Simulation summary

With DFT (PBEsol), we obtain for IrV in Cmcm (remark: doubtful) an electron-phonon coupling constant λ of 0.352 and an electrons' mean free path at 300 K of 8.340 nm. With DFT-LDA, we obtain for CuAg2Mg in I4/mmm (+2.4% biaxial strain in the (110) plane, other dimensions held) a density of states within about 0.2 eV of the Fermi level of 0.293 states/eV per atom, a mean Fermi velocity of 12.10 10⁵ m/s, an energy relative to the unstrained cell of 12.35 meV/atom and a mean in-plane stress, positive in tension of 5.334 GPa. Calculations on LiKTe in P4/nmm with DFT (PBEsol) yield a formation energy of -1.1 eV/atom. With DD-r²SCANH, we obtain for ZrTl2Cl4IBr in Cm (+4.5% biaxial strain in the (001) plane) a calculated band gap of 4.5 eV. With DFT-LDA, we obtain for YLaTe2F2 in P2/m (remark: doubtful: it includes the strain energy of another functional's geometry) an energy of mixing from LaTeF and YTeF in the R-3m structure of 14.75 meV/atom. Calculations on In2Sb in P63/mmc (on the lattice of In2Bi) with r²SCAN+SOC (remark: doubtful) yield a density of states within about 0.2 eV of the Fermi level of 0.378 states/eV per atom. Calculations on Ge3SiO8 in P2/m with DFT (r2SCAN) yield an elastic Debye temperature of 848.6 K. Calculations on CuSrBaGe in R3m with hybrid DFT (HSE06) yield a volume of 37 Å³/atom. With DSH, we obtain for Zn2Hg2CdS5 in R3m (on the lattice of MgHg2Zn2S5) a calculated band gap of 1.9 eV. With DFT-LDA, we obtain for Tl2HSCl in P4mm a hole mass (harmonic mean over directions) of 0.231 m_e. Calculations on RhIrHf2 in Fm-3m with r²SCAN+D3(BJ)-ATM yield a volume of 17 Å³/atom. With LMBJ, we obtain for SnBaSSe in Pmm2 a hole mass (harmonic mean over directions) of 0.278 m_e. Calculations on Sb4O2S2TeSe in Cm (+1% uniaxial strain along [010]) with GW (G₀W₀@r²SCAN) yield a calculated smallest direct gap of 1.349 eV. Calculations on MoNi2Al in P4/mmm with WC (remark: doubtful: it includes the strain energy of another functional's geometry) yield a formation energy of -0.3 eV/atom. With PET-OMAD-S+D3(BJ) (machine-learned potential), we obtain for Ba4SbICl4 in Cm a volume of 36 Å³/atom. With PBEsol+D3(BJ), we obtain for F in I4/m a lowest optical phonon at the zone centre (negative if imaginary) of -73.28 cm⁻¹. Calculations on Al8CoTi2 in P4/mmm with PBEsol+DMFT yield a calculated band gap of 0.0 eV. With PET-MAD-S 1.6 (machine-learned potential), we obtain for CdMgSi2As4 in I-4 (+2.4% uniaxial strain along [110]) an energy relative to the unstrained cell of 3.359 meV/atom and a uniaxial stress, positive in tension of 1.819 GPa. With evGW@r²SCAN, we obtain for Mn2GeSe4 in I-42m a calculated band gap of 2.5 eV. Calculations on Al2BP2As in I-4m2 (+1% uniaxial strain along [100]) with DFT (PBEsol) (remark: without LO-TO splitting) yield a highest zone-center phonon of 625 cm-1. With DFT (PBEsol), we obtain for PdMgTe in F-43m a lowest optical phonon at the zone centre (negative if imaginary) of 118.1 cm⁻¹. Calculations on Zn3SeTe2 in P63mc with r²SCAN50 yield a calculated band gap of 4.0 eV. Calculations on Cd5Au in P-62m with DFT (r2SCAN) yield a resistivity from phonons at 300 K (in the basal plane) of 8.650 μΩ cm, a resistivity from phonons at 300 K (along c) of 5.913 μΩ cm, an electron-phonon coupling constant λ of 0.318 and an electrons' mean free path at 300 K of 19.33 nm. With hybrid DFT (HSE06), we obtain for Fe4LaSr3C4 in I4mm a volume of 18 Å³/atom. Calculations on Pd2NbTa in P4mm with PET-MAD-S 1.6 (machine-learned potential) yield a lowest optical phonon at the zone centre (negative if imaginary) of 126.4 cm⁻¹. Calculations on ZnTi in P4/nmm (on the lattice of TiAg) with hybrid DFT (HSE06) yield a density of states within about 0.2 eV of the Fermi level of 0.690 states/eV per atom. With DFT (PBEsol), we obtain for ZnPtV6 in Pm-3 a bulk modulus of 211 GPa. Measurements on ZnGeN2 (Pna21) find a band gap of 3.3 eV (approximate value). Calculations on ZnGeN2 in I-42d with evGW0@r²SCAN yield a calculated smallest direct gap of 3.169 eV. Calculations on AlTlZnSe3Te in P1 (-1.5% biaxial strain in the (001) plane) with GW (G₀W₀@r²SCAN) yield a calculated band gap of 1.4 eV. Calculations on AlScN2 in P-4m2 (+2% biaxial strain in the (110) plane, other dimensions held) with DD-RSH-CAM yield a calculated band gap of 3.9 eV. Calculations on perovskite AlTi3C with PET-OMAD-S (machine-learned potential) yield a volume of 14 Å³/atom. Calculations on 1T-NbSe2 (+1.8% shear strain between [11-20] and [0001]) with HSE06+D3(BJ) (remark: without LO-TO splitting) yield a highest zone-center phonon of 335 cm-1.